First-principles data

TASK gives Mg_In + H near the interface of amorphous HfO2 on amorphous In2O3 (within non-crystalline In2O3, 3.0 Å from interface no. 1) (remark: one site in one model; shallow levels aren't counted; its depth differs with its charge) a thermodynamically stable charge state with EF at the valence band maximum of amorphous In2O3 of 2 e and an equilibrium charge state at EF = EC in a-In2O3 of 0.00 e.